First-principles data

compound; system; functional; remark; thermodynamic energy threshold E_thr at 0 K [eV]
gas-phase dissociative ionization e⁻ + 1-C4H8 → CH3CHCHCH2⁺ + H + 2 e⁻; parent molecule: 1-butene; PBE0-D3(BJ)//ωB97X-D3(BJ); -; 10.79
the gas-phase dissociative ionization e⁻ + Ir(acac) → Ir + acac⁺ (rearranged) + 2 e⁻; acac: acetylacetonato; B2GP-PLYP-D3(BJ)//ωB97X-D3(BJ); "not checked against measurements; includes a large, rough spin-orbit shift"; 11.69
gas-phase dissociative electron attachment e⁻ + ZnEt(NCO) → Zn(NCO)⁻ + C2H5; -; B2GP-PLYP-D3(BJ)//ωB97X-D3(BJ); not checked against measurements; 0.80
the gas-phase dissociative ionization e⁻ + RhCp(PF3) → Rh(PF3)⁺ + Cp + 2 e⁻; -; B2GP-PLYP-D3(BJ)//ωB97X-D3(BJ); "not checked against measurements; a ground state's spin is unsure"; 11.08
C2F3 + Cl⁻ channel of DEA to gaseous C2F3Cl; parent molecule: chlorotrifluoroethylene; ωB97M-V//ωB97X-D3(BJ); not checked against measurements; 0.64
the gas-phase dissociative electron attachment e⁻ + ZnMe(iBu) → ZnMe⁻ + iBu; -; PBE0-D3(BJ)//ωB97X-D3(BJ); not checked against measurements; 2.10
the gas-phase dissociative ionization e⁻ + Mo(PF3)2 → Mo(PF3)⁺ + PF3 + 2 e⁻; -; r2SCAN-D4//ωB97X-D3(BJ); "not checked against measurements; a ground state's spin is unsure"; 7.97
the gas-phase dissociative ionization e⁻ + MgH2 → MgH + H⁺ + 2 e⁻; -; ωB97M-V//ωB97X-D3(BJ); not checked against measurements; 16.52
gas-phase dissociative electron attachment e⁻ + CF3C≡CF → CF3 + C2F⁻; parent molecule: tetrafluoropropyne; r2SCAN-D4//ωB97X-D3(BJ); not checked against measurements; 2.07
the gas-phase ion-pair formation e⁻ + GeCl2(py) → GeCl2⁻ + pyridine⁺ + e⁻; py: pyridine; ωB97M-V//ωB97X-D3(BJ); not checked against measurements; 8.66
O⁻ + ReO2Br⁺ ion-pair channel of gas-phase ReO3Br under electron impact; -; B2GP-PLYP-D3(BJ)//ωB97X-D3(BJ); not checked against measurements; 14.31
gas-phase dissociative electron attachment e⁻ + YH(OEt)2 → YH(OEt)⁻ + OEt; -; r2SCAN-D4//ωB97X-D3(BJ); "not checked against measurements; a structure keeps a stray imaginary mode"; 3.91
dissociative ionization of gas-phase SiFCl by electron impact to give SiCl⁺ + F + 2e⁻; -; ωB97M-V//ωB97X-D3(BJ); not checked against measurements; 13.53
the gas-phase dissociative ionization e⁻ + InClBr2 → InClBr + Br⁺ + 2 e⁻; -; B2GP-PLYP-D3(BJ)//ωB97X-D3(BJ); not checked against measurements; 14.80
dissociative electron attachment to gas-phase ZrCl2(OH) yielding ZrCl(OH)⁻ + Cl; -; B2GP-PLYP-D3(BJ)//ωB97X-D3(BJ); not checked against measurements; 4.36
the gas-phase dissociative ionization e⁻ + RhCl(OH) → Rh(OH) + Cl⁺ + 2 e⁻; -; r2SCAN-D4//ωB97X-D3(BJ); not checked against measurements; 16.75
gas-phase EI fragmentation pathway ZrCl3 + e⁻ → ZrCl2 + Cl⁺ + 2e⁻; -; r2SCAN-D4//ωB97X-D3(BJ); not checked against measurements; 18.32
the gas-phase dissociative ionization e⁻ + MeSO3H → CH2SO2OH⁺ (as loosely held pieces) + H + 2 e⁻; parent molecule: methanesulfonic acid; CCSD(T)//ωB97X-D3(BJ); "not checked against measurements; DFT may falsely share the charge between the ion's pieces"; 11.20
the gas-phase dissociative ionization e⁻ + Ge(OMe) → Ge⁺ + OCH3 + 2 e⁻; -; r2SCAN-D4//ωB97X-D3(BJ); not checked against measurements; 11.55
gas-phase dissociative electron attachment e⁻ + GeCp2 → GeCp + Cp⁻; -; r2SCAN-D4//ωB97X-D3(BJ); not checked against measurements; 0.94
e + Bi(NH2)3 → NH2 + Bi(NH2)2+ + 2e (dissociative ionization, gas phase); -; B2GP-PLYP-D3(BJ)//ωB97X-D3(BJ); not checked against measurements; 8.98
dissociative electron attachment to gas-phase WH3 yielding WH2⁻ + H; -; r2SCAN-D4//ωB97X-D3(BJ); not checked against measurements; 2.17
gas-phase dissociative ionization e⁻ + Hf(NH2)(NMe2) → Hf(NMe2) + NH2⁺ + 2 e⁻; -; ωB97M-V//ωB97X-D3(BJ); not checked against measurements; 15.52
gas-phase dissociative ionization e⁻ + GaMe(nPr) → GaMe + nPr⁺ (rearranged) + 2 e⁻; -; B2GP-PLYP-D3(BJ)//ωB97X-D3(BJ); not checked against measurements; 8.42
gas-phase dissociative ionization e⁻ + MeN=CH2 → CH2NCH2⁺ + H + 2 e⁻; parent molecule: N-methylmethanimine; r2SCAN-D4//ωB97X-D3(BJ); -; 10.44
the gas-phase dissociative electron attachment e⁻ + GeMeBr3 → GeBr3 + CH3⁻; -; B2GP-PLYP-D3(BJ)//ωB97X-D3(BJ); not checked against measurements; 3.20
gas-phase dissociative electron attachment e⁻ + Pd(hfac)2 → Pd(hfac)⁻ + hfac; hfac: hexafluoroacetylacetonato; r2SCAN-D4//ωB97X-D3(BJ); not checked against measurements; 2.18
e + PtCl2(CO) → CO + PtCl2+ + 2e (dissociative ionization, gas phase); -; r2SCAN-D4//ωB97X-D3(BJ); not checked against measurements; 12.21
the gas-phase dissociative electron attachment e⁻ + HfCl2(NEt2) → HfCl2⁻ + NEt2; -; ωB97M-V//ωB97X-D3(BJ); not checked against measurements; 2.67
Zn(NC4H8) + Cl⁻ channel of DEA to gaseous ZnCl(NC4H8); ligand: pyrrolidino; PBE0-D3(BJ)//ωB97X-D3(BJ); not checked against measurements; 0.99
gas-phase dissociative ionization e⁻ + GeH2Me2 → GeHMe2⁺ + H + 2 e⁻; -; PBE0-D3(BJ)//ωB97X-D3(BJ); not checked against measurements; 10.22
gas-phase dissociative ionization e⁻ + GaMe(O2CH) → GaMe + O2CH⁺ (rearranged) + 2 e⁻; -; PBE0-D3(BJ)//ωB97X-D3(BJ); not checked against measurements; 10.74